Calculated properties

Ge:Al (Fd-3m, 3.12 at.% substitutional, N_Al = 1.4×10²¹ cm⁻³) (periodic array of neutral dopants, at the undoped r2SCAN lattice, no spin-orbit coupling, conduction band edge taken at L) was studied in LAK on r2SCAN geometries (remark: not checked against measurements), where its shift of the lowest split CBM level upon doping equals 0.061 eV, its spectral weight of the lowest sublevel of the split CBM equals 74 %, its doping-induced shift of the second-lowest level of the split conduction band edge equals 0.392 eV and its spectral weight of the second-lowest CBM-derived level equals 19 %.

Within r²SCAN, an O atom (bonded to 1 In, 1 Ga and 1 Zn; 2.79 Å from the defect) at an O vacancy holding one H (charge +1; as H on metal; the missing O was bonded to 2 Ga and 2 Zn; nearest metals Ga at 1.8 Å, Ga at 1.9 Å, Zn at 2.6 Å, Zn at 3.3 Å and Zn at 3.6 Å) in a-InGaZnO4 at a low density of 5.24 g/cm³ (remark: not checked against measurements; a learned potential made the glass; without the cell's charged background, about 0.2 eV higher per unit of positive charge; with the core hole its sign may differ) is found to have an initial-state O 1s core-level binding energy shift relative to the O average in the defect-free film of 0.24 eV and an initial-state chemical shift of the O 1s XPS binding energy from the same atom's defect-free value of 0.14 eV.

Within HSE06 on r2SCAN+rVV10 geometries, vacancy-compensated Co-doped Pca2₁ ZrO2, Co on 6.25% of cation sites and vacancies on 3.12% of O sites (stress-free, one quasi-random Zr30Co2O62 cell, lowest unconstrained path found for polarization reversal in 32 formula units) is found to have a computed energy gap (at the transition state) of 4.4 eV.

SiMe3(NMe2) adsorbed on bare α-Al2O3(0001) (coverage 0.73 per nm², intact) was studied in RPA+rSE@PBEsol//r2SCAN+rVV10 (remark: not checked against measurements), where its adsorption energy (negative if bound) equals -2.30 eV.

Ta on Hf's site next to interstitial O in HfZrO4 in Pc (polar orthorhombic phase, Hf and Zr in alternate (001) planes, charge +1, at a 3-fold site of O, C1 symmetry) was studied in PBEsol at r2SCAN's lattice, where its d(O–O) at the defect equals 1.442 Å.

Within r²SCAN, an O atom (bonded to 2 In and 2 Ga; 2.58 Å from the defect) at interstitial H (charge -1; as H on metal; nearest metals In at 1.8 Å, Ga at 1.8 Å, Zn at 2.8 Å, Ga at 3.0 Å and In at 3.1 Å) in amorphous InGaZnO_x (In/Ga/Zn molar ratio 2/3/1) (remark: such values missed their lab check; a learned potential made the glass; usually not the lowest form at this charge) is found to have a C_Q (e²qQ/h) of ¹⁷O of 4.71 MHz and an EFG asymmetry parameter η of 0.52.

Co2ZrSi2 in I4/mmm was studied in PBEsol (remark: not checked against measurements), where its (ρ₀λ)_a, constant mean free path equals 16.1 ×10⁻¹⁶ Ω m², its ρλ along the c axis at constant λ equals 8.20 ×10⁻¹⁶ Ω m² and its direction-averaged ρ₀λ product (constant mean free path approximation) equals 12.2 ×10⁻¹⁶ Ω m².

Within PBEsol + Landauer transport, the asymmetric (-5 -3 4)/(-3 2 1) grain boundary (misorientation 31°) in θ-CuAl2 decorated with O interstitials (site ranked 46 of 88 from the most stable by a learned potential, 0.91 solute atoms per nm²) (remark: the same calculation in r2SCAN missed its lab check on pure metals' clean boundaries) is found to have a change in specific resistance relative to the clean grain boundary of 0.083 fΩ m², a specific resistance (resistance × area) of 1.01 fΩ m², a mean electron reflectance with the (-5 -3 4) grain as the incident side of 50.6 %, a mean electron reflectance with the (-3 2 1) grain as the incident side of 49.0 % and a Landauer conductance per unit area of 0.4913 ×10¹⁵ S/m².

Within HSE06 on r2SCAN geometries, a Ga atom (bonded to 4 O at 1.85 Å) in amorphous In-Ga oxide (In:Ga = 1:5) (defect-free, quenched sample 2) (remark: such values missed their lab check; a learned potential made the glass) is found to have a C_Q(⁷¹Ga) of 17.4 MHz.

the isolated neutral Ne–Ba diatomic system (lowest electronic state found, relative to the separate atoms) was studied in scalar-relativistic LDA (remark: not checked against measurements), where its energy relative to the separated atoms at R = 2 Å equals 1.800 eV, its energy relative to the separated atoms at R = 2.2 Å equals 0.744 eV, its energy relative to the separated atoms at R = 2.4 Å equals 0.304 eV, its energy relative to the separated atoms at R = 2.6 Å equals 0.130 eV, its energy relative to the separated atoms at R = 2.8 Å equals 0.060 eV and its energy relative to the separated atoms at R = 3 Å equals 0.026 eV.

The reaction Si-C + H2O → Si-OH + H-C of one molecule with one Si-C bond in hydrogen-free silicon oxycarbide glass with 9 atomic percent carbon (simulated as Si42C10O64) (at one 1.89 Å bond picked as typical, with the attacked Si bonded to 2 O and 2 C, and the leaving C to 4 Si at angles of 84°, 103° and 112° to the bond) was studied in r2SCAN on r2SCAN+rVV10 geometries (remark: the same calculation in r2SCAN+rVV10 missed its lab check on reaction energies; the glass is a bond-switching model), where its ΔE_rxn (vs. free molecule + empty glass, negative = favourable) equals -0.06 eV.

interstitial H in amorphous In2O3 (180-atom sample no. 6) was studied in r²SCAN (remark: a learned potential made the glass; not checked against measurements; the RPA puts such levels lower in energy), where its position of the (+1/-1) defect level below the bottom of the conduction band (energetically most favourable site for each charge, hydride centres only at -1) equals -1.43 eV.

Within transition-state theory on RPBE with r2SCAN+rVV10's prefactor, a single Cu adatom at a close-packed step, with Sn in every second site of its edge, of Cu(100) (remark: the same calculation in r2SCAN+rVV10 missed its lab check on barriers; the adatom is metastable, as it's lower once it enters or rearranges the surface; the added element's arrangement is assumed) is found to have a per-path rate constant for hopping along the foot of the step at 25 °C of 7.4e+06 s⁻¹, a per-path rate constant for hopping along the foot of the step at 100 °C of 1e+08 s⁻¹, a per-path rate constant for hopping along the foot of the step at 250 °C of 2e+09 s⁻¹ and a per-path rate constant for hopping along the foot of the step at 400 °C of 1e+10 s⁻¹.

C on Si's site next to interstitial C in diamond cubic Si in Fd-3m (charge -1, spin 1/2, about C2v symmetry, nucleus: Si with 4 Si at 2.34 to 2.36 Å, 3.43 Å from the atom with the most spin, mean of 4 alike) was studied in PBEsol on HSE06 geometries, where its N↑ − N↓ in the atom's Voronoi cell equals 0.029 electrons.

Within RPBE//rev-vdW-DF2, the reaction OSiO* → SiO* + O* on Ru/Si-terminated CsCl-type RuSi(110) (remark: the surface itself rearranges; a pose that displaces a surface atom is lower) is found to have a transition-state energy relative to the adsorbed reactant of 1.35 eV.

the reaction Rh(CO)* → Rh* + CO* on Rh(111) precovered with 9.9 AlCl per nm² (1.01 nm² cell) was studied in harmonic transition-state theory on optB88-vdW//rev-vdW-DF2 (remark: the same calculation in rev-vdW-DF2 missed its lab check on clean surfaces' barriers; the surface itself rearranges; the layer rearranges into a higher form than its reference, and a lower one may exist), where its log10 k_fwd (s⁻¹) at 200 °C equals 0.1, its log10 k_fwd (s⁻¹) at 300 °C equals 2.7 and its log10 k_fwd (s⁻¹) at 400 °C equals 4.4.